Simulation summary

When a (100)-oriented surface of TaNi2Pt (Pmn21) (spin-restricted) is calculated with r2SCAN, the surface energy is 2.3 J/m².
We ran r2SCAN on a (101)-oriented surface of Cu2ZnSe2 (P-4m2) (remark: perhaps lowered by a distortion) and found that its surface energy is 0.3 J/m².
We ran r2SCAN on a (115)-oriented surface of Ca2Pd7Al (P4/mmm) and found that its surface energy is 1.2 J/m².
We ran r²SCAN+U+rVV10 on a (012)-oriented surface of CuMg2O3 (P21/c) and found that its surface energy is 1.2 J/m².
When a (51-3)-oriented surface of La2BC (C2/m) is calculated with r2SCAN, the surface energy is 0.8 J/m².
When a (22-43)-oriented surface of ZrSn2 (P6222) is calculated with r2SCAN, the surface energy is 1.2 J/m².
We ran r2SCAN on a (111)-oriented surface of BiCu16Zn7AlSi7Te32 (Cm) (remark: may be polar) and found that its surface energy is 0.3 J/m².
When a (210)-oriented surface of Sr3PbSe4 (Pm-3m) is calculated with r²SCAN+rVV10, the surface energy is 0.7 J/m².
We ran r2SCAN on a (100)-oriented surface of GeSi (P21) and found that its surface energy is 1.3 J/m².
We ran r2SCAN on the (120) surface of Mn7Fe5Ge6 (Amm2) and found that its surface energy is 1.5 J/m².
When the (20-21) surface of Ho2ScHfRe6Os2 (P3m1) is calculated with PBEsol, the surface energy is 2.8 J/m².
When a (0001)-oriented surface of ScNi4As2 (R-3m) (spin-restricted) is calculated with r2SCAN, the surface energy is 1.3 J/m².
When a (012)-oriented surface of Ba2La(CO3)3F (P21/m) is calculated with r2SCAN, the surface energy is 0.5 J/m².
When the (0001) surface of Mg2Nb2C (P-3m1) is calculated with r2SCAN, the surface energy is 0.8 J/m².
When a (110)-oriented surface of NaCa11Mg32Rh16 (P4mm) is calculated with r2SCAN, the surface energy is 0.9 J/m².
We ran r2SCAN on the (100) surface of CuSiB6 (Cmce) (remark: may be polar) and found that its surface energy is 2.2 J/m².
We ran r2SCAN on a (10-10)-oriented surface of Ba4RhPd3 (P-3m1) and found that its surface energy is 0.6 J/m².
When the (211) surface of TiSb2 (I4/mcm) is calculated with r²SCAN+rVV10, the surface energy is 1.2 J/m².
We ran r2SCAN on a (001)-oriented surface of Ta2O5 (I4/m) and found that its surface energy is 0.9 J/m².
We ran r2SCAN on a (221)-oriented surface of Ni2ZnGe3 (C2221) (spin-restricted) and found that its surface energy is 1.2 J/m².
When the (100) surface of TaVO5 (Pnma) is calculated with r²SCAN+rVV10, the surface energy is 0.6 J/m².
When a (031)-oriented surface of Ca5YGe3 (Imm2) is calculated with PBEsol, the surface energy is 0.6 J/m².
We ran PBEsol on a (11-20)-oriented surface of Zr3Ta2Ga3C (P63/mcm) and found that its surface energy is 2.2 J/m².
When the (110) surface of Ir4Zn3Ga (Im-3m) is calculated with r2SCAN, the surface energy is 2.0 J/m².